Simulation summary

Compound & Space group & Case & observed & Method & Remark & Result \\
\hline
ordered PtGe₀.₅Si₀.₅ & Pmma, No. 51 & - & - & PBE & - & cell parameter a 4.971 Å; lattice parameter b 4.976 Å; unit-cell edge length c 5.059 Å; density ρ 13.03 g/cc; avg. NN distance r_NN 2.508 Å; minimum nearest-neighbour distance 2.503 Å \\
ordered MoSeTe₀.₅S₀.₅ & - & tin replacing molybdenum (SnMo) (next to 2 Mo, 2 S, 3 Se and 1 Te) in a sheet, 1 out of 12 & - & optB88-vdW & doubtful: it includes the strain energy of another functional's geometry & substitution energy E_sub 1.75 eV \\
NiFe & - & thin film exposing the (001) face, thickness ≈ 8 Å, indexed as {311} in the underlying cubic cell & - & PBEsol & - & WF 4.26 eV \\
magnesium oxide & I4/mmm, No. 139 & neutral vacancy on the oxygen sublattice (VO), -1.2% biaxial strain in the (001) plane, 32-atom supercell & - & PBE & - & mean outward relaxation of the nearest neighbours around the defect 0.009 Å; maximum host-atom displacement 0.021 Å \\
ordered CdS₀.₂Se₀.₄Te₀.₄ & R3m, No. 160 & (11-20)-oriented surface, film thickness 4.5 Å & - & PBE & - & avg. NN distance r_NN 2.612 Å; vertical distance between the film's topmost and bottommost nuclei 3.084 Å; minimum nearest-neighbour distance 2.488 Å \\
wolframite-type zinc tungstate & - & (001)-oriented surface, film thickness 10.0 Å & - & rVV10 & doubtful: it includes the strain energy of another functional's geometry & E_surf 1.24 J/m² \\
vanadium(III) oxyfluoride & Pmmn, No. 59 & - & - & PBE+D3(BJ) & - & theoretical band-gap energy 0.00 eV \\
TaC & P63mc & neutral Ta vacancy (site 2 of 2), 32-atom cell, Ta-rich & - & PBEsol & - & defect formation enthalpy ΔH_f 4.34 eV \\
TiVSi₄ & P2₁/m, No. 11 & tungsten replacing vanadium (W_V), 1 out of 4 & - & r2SCAN & - & cell parameter a 6.846 Å; lattice parameter b 3.562 Å; unit-cell edge length c 6.939 Å; mean distance between the dopant and its 10 nearest neighbours 2.657 Å; per-atom volume change ΔV/V_0 1.019 % \\
Sn3S5Se & P3m1 & - & - & PBE+D3(BJ) & - & cell parameter a 3.695 Å; unit-cell edge length c 17.63 Å \\
Ta₂VC₃ & I4/mmm, No. 139 & scandium replacing tantalum (Sc_Ta), 10% Sc doping & - & PBEsol & - & electronic density of states near the Fermi level (within about 0.4 eV) 0.403 states/eV per atom \\
ordered Cd₀.₅Hg₀.₅Te & R3m, No. 160 & - & - & Stillinger-Weber (force field) & - & mean atomic volume 33.8 A^3/atom \\
GeAsSe & - & 2D form & - & PBEsol & - & cell parameter a 5.032 Å; lattice parameter b 10.18 Å; thickness d from the bottommost to the topmost atom 3.405 Å \\
hafnium tetrachloride & P2/c, No. 13 & - & - & optB88-vdW & - & bulk modulus B_0 18 GPa \\
alpha-tin monosulfide & - & (010)-oriented surface, film thickness 6.0 Å & SnS (Pnma): electron affinity 3.65 eV (single crystal, 300 K, XPS and IPES) & LDA & doubtful & electron affinity (EA) 4.34 eV \\
CdAg & P-6m2, No. 187 & (11-20)-oriented surface, film thickness 6.0 Å & - & PBEsol & - & WF 4.20 eV \\